{"compound": "Mo₂SrBaO₈", "space_group": "Pm", "system": "+1.6% biaxial strain in the (100) plane, other dimensions held", "method": "PET-OMAD-S (machine-learned potential)", "elastic strain energy [meV per atom]": 2.563, "mean in-plane stress σ_∥ (positive = tensile) [GPa]": 1.537}